Simulation summary

According to PET-OMat-S+D3(BJ) (machine-learned potential), AlRbS<sub>2</sub> (space group C2/c) has a formation energy of -1.40 eV/atom.
According to PBEsol+D3, Bi<sub>7</sub>SbS<sub>12</sub> (space group Pm) (remark: doubtful: it includes the strain energy of another functional's geometry) has a formation energy of -0.57 eV/atom.
According to DFT (r2SCAN), Ni<sub>5</sub>Pt<sub>2</sub>Ru<sub>2</sub> (space group C2/m) (remark: doubtful: it includes the strain energy of another functional's geometry) has a formation energy of 0.07 eV/atom.
At the DFT (r2SCAN) level, Zr<sub>6</sub>C<sub>3</sub>N (space group C2) shows a formation energy of -1.08 eV/atom.
According to hybrid DFT (HSE06), Cu<sub>3</sub>RhSc<sub>4</sub> (space group P4/mmm) has a formation energy of -0.51 eV/atom.
At the DFT (r2SCAN) level, MoPd3Te2Se6 (space group P1) shows a formation energy of -0.30 eV/atom.
According to rev-vdW-DF2, r-BS (space group R-3m) has a formation energy of -0.51 eV/atom.
At the DFT-PBEsol level, Pd2NCl (space group P-6m2) (remark: doubtful: it includes the strain energy of another functional's geometry) shows a formation energy of 0.69 eV/atom.
According to DFT-PBEsol, Pd<sub>3</sub>CoY<sub>2</sub> (space group R-3m) has a formation energy of -0.62 eV/atom.
According to DFT-PBEsol, Cr4ZnGa (space group P4/nmm) (remark: not the ground state; doubtful) has a formation energy of 0.04 eV/atom.
At the DFT-PBEsol level, NiCoHf<sub>2</sub>Si<sub>2</sub>Ge<sub>2</sub> (space group P1) (P1-type order, 38% pairs of dissimilar atoms) shows a formation energy of -0.58 eV/atom.
At the PET-OMat-S (machine-learned potential) level, Mg<sub>2</sub>GeSiP<sub>4</sub> (space group I-4) shows a formation energy of -0.38 eV/atom.
According to PET-MAD-S 1.6 (machine-learned potential), AgCsGeF<sub>6</sub> (space group P312) has a formation energy of -2.53 eV/atom.
At the LAK level, BaAsTe<sub>2</sub>F (space group C2/m) (remark: doubtful: it includes the strain energy of another functional's geometry) shows a formation energy of -1.60 eV/atom.
At the mBEEF level, ordered Si<sub>0.1</sub>Ge<sub>0.9</sub> (space group I-4m2) (remark: doubtful: it includes the strain energy of another functional's geometry) shows a formation energy of 0.01 eV/atom.
At the PBEsol+D3(BJ) level, C<sub>6</sub>H<sub>22</sub>Br<sub>4</sub>N<sub>2</sub>Sn (space group P-1) (remark: doubtful: it includes the strain energy of another functional's geometry) shows a formation energy of -0.38 eV/atom.